* ordered PdTe1.5Se0.5 in P21: hybrid DFT (HSE06) calculated highest occupied to lowest unoccupied eigenvalue gap 0.000 eV
* Zr3Au2Al in Fd-3m, Zn substituting for Au, 1 in 8: DFT (LDA) calculated highest occupied to lowest unoccupied eigenvalue gap 0.000 eV
* In3Al3P5As in P1, substitutional Si impurity at the In site (Si_In) (site 2 of 3), substitution level 1/6: hybrid DFT (HSE06) calculated highest occupied to lowest unoccupied eigenvalue gap 0.000 eV
* zinc-blende Si0.5Ge0.5, substitutional Au impurity at the Si site (Au_Si), x_Au = 25%: DFT (r2SCAN) calculated highest occupied to lowest unoccupied eigenvalue gap 0.000 eV
* Na5PuO6 in C2/m, neutral O monovacancy (V_O) (site 1 of 2), supercell of 36 atoms: DD-r2SCANH calculated highest occupied to lowest unoccupied eigenvalue gap 3.190 eV, total spin moment per cell 5 μB, largest local spin magnetic moment μ_spin 2.676 μB
* CaTlTeI in R3m, neutral Te monovacancy (V_Te), supercell of 28 atoms: DD-RSH-CAM calculated highest occupied to lowest unoccupied eigenvalue gap 1.722 eV
* ordered Cd0.5Hg0.5Te in P3m1, substitutional Au impurity at the Hg site (Au_Hg) (site 2 of 2), substitution level 1/8: B1WC calculated highest occupied to lowest unoccupied eigenvalue gap 0.000 eV
* In5Al3Sb8 in Pm, neutral Sb vacancy (site 5 of 8), 32-atom cell: hybrid DFT (HSE06) calculated highest occupied to lowest unoccupied eigenvalue gap 0.000 eV
* CuTa2O6 in Immm, Ag substituting for Cu (site 2 of 2), 1 in 4: hybrid DFT (HSE06) calculated highest occupied to lowest unoccupied eigenvalue gap 1.683 eV, total spin moment per cell 2 μB, largest local spin magnetic moment μ_spin 0.757 μB
* Li2O in Fm-3m, Re substituting for Li, 3.85% Re: GLLB-SC calculated highest occupied to lowest unoccupied eigenvalue gap 2.355 eV
* gray Se, substitutional Mn (Mn_Se), x_Mn = 3.7%: GAM (remark: doubtful: the moment doesn't fit the electron count, so bands are partly filled on this k-mesh) calculated highest occupied to lowest unoccupied eigenvalue gap 0.000 eV
* PbSn5Te6 in C2/m, substitutional I impurity at the Te site (I_Te) (site 1 of 2), substitution level 1/18: DFT (PBEsol) calculated highest occupied to lowest unoccupied eigenvalue gap 0.000 eV